monoclinic Gd2O3 (#12) was studied in derived from displacements and Berry phases for the dielectric response (r2SCAN), where its mean wavenumber of the polar vibrational modes equals 120 cm⁻¹.